According to r²SCAN, neutral C on the Si site (site 2 of 6) in SnSi6C (P3m1) (pure-element reservoirs, 32-atom supercell) has a formation energy of 1.33 eV. According to SCAN, a neutral Si vacancy defect in NbHf2SiC4 (Pmc21) (pure-element reservoirs, 32-atom supercell) (remark: doubtful: it includes the strain energy of another functional's geometry) has a formation energy of 3.51 eV. At the r2SCAN+D3(BJ) level, a neutral B interstitial in La4Ba2Sb3O2 (I4/mmm) (pure-element reservoirs, 33-atom supercell) shows a formation energy of 1.71 eV. At the r2SCAN+SOC level, a neutral Au-on-Zn antisite in RuAuZn2 (P4/mmm) (32-atom cell, from the pure elements) (remark: doubtful: it includes the strain energy of another functional's geometry) shows a formation energy of 1.38 eV. According to TM, neutral P on the Pd site in Cu5PdBaP2 (P4/mmm) (pure-element reservoirs, 36-atom supercell) (remark: doubtful: it includes the strain energy of another functional's geometry) has a formation energy of -0.40 eV. At the r2SCAN+SOC level, a neutral H interstitial in InPd2O4 (I41/a) (pure-element reservoirs, 28-atom supercell) (remark: doubtful: it includes the strain energy of another functional's geometry) shows a formation energy of -0.76 eV. According to PET-OMat-S (machine-learned potential), a neutral Sc vacancy defect in Al2GaScN4 (Cmmm) (pure-element reservoirs, 32-atom supercell) has a formation energy of 7.82 eV. According to HSE, neutral Ta on the Ti site in Ti2Ta3C5 (R-3m) (pure-element reservoirs, 40-atom supercell) (remark: doubtful: it includes the strain energy of another functional's geometry) has a formation energy of 0.38 eV. At the r2SCAN+D4 level, a neutral Ag vacancy defect in AgMgBa (P4/nmm) (pure-element reservoirs, 24-atom supercell) (remark: doubtful: it includes the strain energy of another functional's geometry) shows a formation energy of 0.82 eV. At the GGA-PBEsol level, the neutral In self-interstitial in InLa2MgN (P4/mmm) (pure-element reservoirs, 30-atom supercell) shows a formation energy of 2.26 eV. At the GGA-PBEsol level, a neutral Bi-on-Rh antisite in RhAu2Bi4 (C2/m) (28-atom cell, from the pure elements) shows a formation energy of 1.64 eV. At the r2SCAN+SOC level, a neutral Sn vacancy defect (site 1 of 4) in Sn2Ge5 (P1) (in the tin-rich limit, using a cell of 28 atoms) (remark: doubtful: it includes the strain energy of another functional's geometry) shows a formation energy of 2.34 eV. According to AM05, a neutral Li interstitial in NbHf2TiO8 (Cmmm) (pure-element reservoirs, 24-atom supercell) (remark: doubtful: it includes the strain energy of another functional's geometry) has a formation energy of -0.59 eV. At the HSE level, a neutral O interstitial in ZnPd2CoSc4 (R-3m) (pure-element reservoirs, 32-atom supercell) (remark: doubtful: it includes the strain energy of another functional's geometry) shows a formation energy of -3.41 eV. At the PET-OMat-S (machine-learned potential) level, a neutral Ge vacancy defect in Mn2La2CGe2 (C2/m) (pure-element reservoirs, 28-atom supercell) shows a formation energy of 2.90 eV. At the r²SCAN level, a neutral La interstitial in LaCoPoO6 (P312) (27-atom cell, from the pure elements) (remark: doubtful) shows a formation energy of -3.07 eV. At the DFT-LDA level, a neutral P vacancy defect (site 2 of 4) in CoMnP6 (C2/m) (pure-element reservoirs, 32-atom supercell) (remark: doubtful: it includes the strain energy of another functional's geometry) shows a formation energy of 3.21 eV. According to DFT-LDA, a neutral Al vacancy in LaNi2Al3 (P6/mmm) (36-atom cell, from the pure elements) (remark: doubtful: it includes the strain energy of another functional's geometry) has a formation energy of 2.55 eV. At the r²SCAN level, a neutral Os vacancy defect in OsV (Pm-3m) (in the osmium-rich limit, using a cell of 32 atoms) shows a formation energy of 0.90 eV. At the r2SCAN+rVV10 level, a neutral Sc vacancy defect in In3Sc2Y2N7 (C2/m) (pure-element reservoirs, 42-atom supercell) shows a formation energy of 10.30 eV. According to MACE-MPA-0 (machine-learned potential), a neutral Zr vacancy in Zr3NO (R-3) (30-atom cell, from the pure elements) has a formation energy of 2.55 eV. At the GGA-PBEsol level, a neutral In-on-Ga antisite (site 4 of 4) in In3Ga4P3As4 (R3m) (42-atom cell, from the pure elements) (remark: doubtful: it relaxed to a cell whose proportions differ from the given one's by over 8%) shows a formation energy of 0.30 eV. According to r²SCAN, a neutral Ta vacancy defect (next to 2 Mo, 6 Ta and 6 W) in Mo2W5Ta5 (C2/m) (pure-element reservoirs, 36-atom supercell) has a formation energy of 4.44 eV. At the r2SCAN+D3(BJ) level, a neutral Te vacancy defect (3-fold site) in Al2Te3 (I41md) (in the tellurium-rich limit, using a cell of 40 atoms) (remark: doubtful: it includes the strain energy of another functional's geometry) shows a formation energy of 3.05 eV.